DFT results

With RPBE//rev-vdW-DF2, we obtain for W(C$_2$H$_5$)F$_4$(ads) → W(C$_2$H$_5$)F$_3$(ads) + F(ads) on the W(110) surface (remark: this method puts whole depositions too far uphill) a reaction energy at infinite separation of the adsorbed species of -0.52 eV.
Calculations on the gas-phase reaction SbH2(OMe) → SbH2 + OMe with a collision-limit estimate on ωB97M(2)//PBE0-D3(BJ) (remark: not checked against measurements) yield an upper limit of log10 k∞ (k∞ in s⁻¹) at 200 °C of -12.0, an upper limit of log10 k∞ (k∞ in s⁻¹) at 300 °C of -6.8 and an upper limit of log10 k∞ (k∞ in s⁻¹) at 400 °C of -3.1.
Calculations on Hf2Al in I4/mcm (r2SCAN structure) with HSE06 + Boltzmann transport with a constant mean free path (remark: the same calculation in r2SCAN missed its lab check; so anisotropic that a polycrystal's value can lie far from the mean) yield an effective carrier density derived from the magnitude of the averaged Hall coefficient at 295 K of 2.51 ×10²² cm⁻³ and a Hall mobility at 295 K normalized to a 1 nm mean free path of 1.75 cm²/Vs.
With PBEsol, we obtain for the band of the symmetric Si-C stretch of CH3 bonded to Si (mixed with the motion of the slab's own bonds; rock of CH3 bonded to Si; one mode per cell) at the reacting site after the step O-H* + SiMe3(NMe2) → O-SiMe3* + HNMe2 on amorphous Al$_2$O$_3$ with a surface OH density of 7.2 nm⁻² (1.1 nm² cell) (remark: such values missed their lab check in r2SCAN+rVV10; one small patch, and a learned potential made the glass; the product may have lower forms) a band position (harmonic approximation) of 637 cm^-1.
With ωB97M-V//r²SCAN+rVV10, we obtain for the reaction [C2H2N3]* + HfCp(NMe2)3 → NMe2* + [C2H2N3]Hf(C5H5)(NMe2)2 (HfCp(NMe2)3 = (cyclopentadienyl)tris(dimethylamido)hafnium) at a full inhibitor layer of 1,2,4-triazole (bound by triazole + OH* → C2H2N3* + H2O; 3.4 per nm²) on a-SiO$_2$ (4.1 OH/nm²) (1.45 nm² cell) (remark: not checked against measurements; a higher saddle may lie on the way; an unconfirmed saddle; one patch of a glass that a learned potential made; the slab has a lower form) a transition-state level, with the zero of energy at the separated reactants of -0.77 eV and an E$_a$ from the adsorbed state of 0.26 eV.
Calculations on the removal of one surface atom as SiHCl2(g) on 4H-SiC(0001), with one H on each top Si atom, after adsorbing 4.1 HCl per nm² (0.98 nm² cell) with rev-vdW-DF2//r²SCAN+rVV10 (remark: not checked against measurements; a rebuilt layer, which a real surface needn't reach; an upper bound; on the hexagonally stacked one of this polytype's two terraces) yield a lowest removal energy found among the sites, with any ligands supplied by the surface of 3.86 eV.
Calculations on the aqueous cleavage of the Si-N bond of SiF3-NHSiH3 (a cluster model of silicon nitride) by NH2OH (by its O) (3 further explicit waters, etchant at 1 mol/L, associative path) with LC-ωPBE-D3(BJ)/SMD//B3LYP-D4 (remark: this method missed its lab check; in ωB97M-V/SMD it lies below a neighboring minimum, so is no barrier from that side) yield a ΔG‡ of TS5 measured from the separated reactants (H-transfer step, 25 °C) of -25.1 kJ mol⁻¹.
Calculations on a Cl atom (in Cl2Ga; bonded to Ga; one of 2 alike) of reacted GaCl3 (split into Cl2Ga (on O) and Cl (on Zn)) on a-InGaZnO$_4$ (6.9 OH/nm²) (coverage 0.86 per nm²) with r²SCAN on r²SCAN+rVV10 geometries (remark: one small patch, and a learned potential made the glass; the surface is metastable, as it has a lower form; other products may be lower) yield an initial-state Bader charge of Cl (no core hole) of -0.57 e, a final-state Bader charge of Cl, including the core-hole charge of 0.15 e, a ΔN$_{Bader}$ of the adsorbate (core-hole state minus ground state, overestimates charge transfer) of 0.20 and a difference between the highest and lowest initial-state Cl 2p3/2 shifts of like atoms of 0.23 eV.
Calculations on the acid dissociation [Cu(H$_2$PO$_4$)(H$_2$O)$_5$]⁺(aq) ⇌ [Cu(HPO$_4$)(H$_2$O)$_4$](aq) + H$_2$O + H⁺(aq) (ligand, in any protonation state: phosphate) with LC-ωPBE-D3(BJ)/SMD//B3LYP-D4 with no outer waters and a literature proton hydration energy (remark: the same calculation in ωB97M-V/SMD missed its lab check; the method's mean absolute error on like measurements is 4.1 log units) yield an acid dissociation exponent at 25 °C of 2.5.
Calculations on an O atom (bonded to 2 Ga and 1 Zn; 2.72 Å from the defect) at an O vacancy holding one H (charge +1; as H on metal; the missing O was bonded to 2 In and 2 Zn; nearest metals Zn at 1.8 Å, Zn at 2.0 Å, In at 2.3 Å, In at 2.6 Å and Ga at 3.4 Å) in amorphous 2:1:1 indium-gallium-zinc oxide with r2SCAN (remark: not checked against measurements; a learned potential made the glass; without the cell's charged background, about 0.2 eV higher per unit of positive charge; with the core hole its sign may differ) yield an initial-state ΔBE(O 1s) vs. the O mean in the defect-free film of 0.13 eV and an O 1s binding energy shift in the initial-state approximation, relative to the same atom without the defect of 0.06 eV.
With ωB97M(2)//PBE0-D3(BJ), we obtain for the gas-phase reaction In(OEt)3 + H2S → In(OEt)2(SH) + EtOH (remark: not checked against measurements; the reactants first form a complex; the barrier from the reactants' complex may be much higher) a one-step activation enthalpy at 298 K relative to the separated reactants of -41.4 kJ mol⁻¹.
Calculations on silicon incorporated on the phosphorus sublattice in In$_4$AsP$_3$ in P$\bar{4}$3m (an ordered alloy) with DD-RSH-CAM (remark: this method missed its lab check) yield a maximum stable charge state of 0.00 e and a minimum stable charge state of -1 e.
Calculations on an F atom (bonded to 2 Hf of the surface) of reacted ClF3 (split into ClF (with no bond to the surface) and 2 × F (on Hf)) on a-HfO$_2$ (6.7 OH/nm²) (coverage 0.84 per nm²) with PBEsol ΔSCF on r²SCAN+rVV10 geometries (remark: its lab check passed, but had no case like this; one small patch, and a learned potential made the glass; other products may be lower) yield an E$_B$(F 1s) (adsorbate-free surface E$_{vac}$ = 0, calibrated to one experimental line) of 688.87 eV.
Calculations on gaseous C3F8⁺ (doublet, cation of: octafluoropropane) with ωB97X-D3(BJ) yield a least positive Hirshfeld spin population of any carbon atom of 0.05 and a highest carbon atomic spin population (Hirshfeld) of 0.26.
With rev-vdW-DF2, we obtain for SiH$_3$/CoSi$_2$(111) (Si-terminated) a total net Bader charge summed over the adsorbate atoms of 0.03 e, a ΔWF on adsorption, 1.12 nm² per adsorbate of 0.09 eV and a highest unscaled harmonic adsorbate frequency ω$_{max}$ of 2073 cm^-1.
Calculations on a Ga atom (neighbours O at 1.83, 1.93 and 1.94 Å; nearest metal Ga at 2.95 Å; 1.74 Å from the defect) with the most spin in its sphere at an O vacancy (charge +1; the missing O was bonded to 3 Ga; nearest metals Ga at 1.7 Å, Ga at 1.9 Å, Ga at 2.6 Å, Ga at 3.4 Å and Zn at 3.4 Å) in amorphous 1:2:1 indium-gallium-zinc oxide with LAK on r²SCAN geometries (remark: a learned potential made the glass; this form is never the stable one in HSE06) yield a s-like net spin within the atom's PAW radius of 0.060 electrons, an atomic p spin population (PAW sphere) of 0.074 electrons and a d spin density integrated over the atom's PAW sphere of 0.011 electrons.
With HSE06 ΔSCF on r²SCAN+rVV10 geometries, we obtain for a C atom (in C3H9Si; bonded to 3 H and Si; one of 3 alike) of the adsorbed product of the step O-H* + SiMe3(NMe2) → O-SiMe3* + HNMe2 on β-Si$_3$N$_4$(0001) slab terminated by 6.0 OH and 6.0 NH per square nanometer of surface (coverage 0.67 per nm²) (remark: its lab check passed, but had no case like this; the surface is metastable, as it has a lower form; the product may have lower forms) an E$_B$(C 1s) (adsorbate-free surface E$_{vac}$ = 0, calibrated to one experimental line) of 289.68 eV.
With ωB97M-V//ωB97X-D3(BJ), we obtain for gaseous FeMe⁻ (anion of: methyliron) a ground state multiplicity M of 5.
With harmonic transition-state theory on rev-vdW-DF2, we obtain for the reaction AlI3* + CuI* → AlI4* + Cu* on Al-terminated θ-CuAl2(001) (remark: this method missed its lab check on barriers; further bonds break past the saddle) a log₁₀(k$_1$/s⁻¹), forward step, per site with θ = 1 for each adsorbed reactant, T = 200 °C of 2.9, a log₁₀(k$_1$/s⁻¹), forward step, per site with θ = 1 for each adsorbed reactant, T = 300 °C of 4.6 and a log₁₀(k$_1$/s⁻¹), forward step, per site with θ = 1 for each adsorbed reactant, T = 400 °C of 5.8.
With harmonic transition-state theory on rev-vdW-DF2, we obtain for *H$_2$O + *Cl → *HCl + *OH on Ni(111) (remark: this method missed its lab check on barriers) a log₁₀(k$_1$/s⁻¹), forward step, per site with θ = 1 for each adsorbed reactant, T = 200 °C of 0.3, a log₁₀(k$_1$/s⁻¹), forward step, per site with θ = 1 for each adsorbed reactant, T = 300 °C of 2.5, a log₁₀(k$_1$/s⁻¹), forward step, per site with θ = 1 for each adsorbed reactant, T = 400 °C of 4.1 and a log10 of the reverse rate constant in s⁻¹ at 300 °C, per site at unit coverages of 11.8.
With r²SCAN with semicore states, we obtain for an In atom (bonded to 5 O at 2.06 to 2.22 Å) in amorphous In-Ga-Zn oxide (In:Ga:Zn = 4:1:1) (defect-free, quenched sample 3) (remark: such values missed their lab check, which had only other elements; a learned potential made the glass) a ¹¹⁵In NQCC (C_Q) of -176 MHz.
With DD-RSH-CAM, we obtain for K on Ga's site in β-Ga2O3 in C2/m (on the 4i site with 6 O neighbours at a mean 2.00 Å) (remark: the host's gap may be too wide) a (−1/0) thermodynamic transition level above the valence band edge of 1.61 eV and a (−1/0) thermodynamic transition level below the conduction band edge of 4.13 eV.
Calculations on the gas-phase reaction As(OEt)3 + HF → AsF(OEt)2 + EtOH with PBE0-D3(BJ) yield an imaginary frequency of the transition state (absolute value) of 180 cm^-1, an interatomic distance between fluorine and hydrogen in the transition state, for the bond that breaks of 1.418 Å, an interatomic distance between arsenic and oxygen in the transition state, for the bond that breaks of 2.052 Å, an O-H distance of the forming bond at the TS of 1.031 Å and an As-F distance of the forming bond at the TS of 2.091 Å.
With RPBE, we obtain for Ir/Ru(0001) (single adatom, 3% biaxial tensile strain) (remark: not checked against measurements) an adatom migration barrier for hopping in the most favorable direction of 0.657 eV.